Computed values

| Compound | Space group | System | Functional | Remark | Substitutional energy [eV] |
|---|---|---|---|---|---|
| ordered Sr0.8Ca0.2O | #87 | Na(Ca), 1 in every 4 substituted | r²SCAN+D3(BJ)-ATM | - | 4.7 |
| BaSrSnO4 | Cmcm | Ag substituting for Sr, 1 in 6 | HSE06 | doubtful: it includes the strain energy of another functional's geometry | 7.6 |